Computed values

Formula & Case & Theory & Remark & Bader charge of that N [e] \\
\hline
N on O's site in amorphous InGaZnO4 (cooled at 3 K/ps) & charge 0, with N bonded to Ga at 1.89 Å, Ga at 1.91 Å, In at 2.21 Å & DFT (r2SCAN) & a learned potential made the glass & -1.16 \\